{"formula": "F at an O vacancy near the interface of HfO2/SiO2 on Si(001) (structural model 2)", "case": "0.0 Å into the silicon from its upper (001) interface with SiO2 (interface 1)", "xc": "TASK", "remark": "one site in one model; the same calculation in HSE06 missed its lab check", "transition level above valence band of Si (+1/-1) [eV]": 0.43}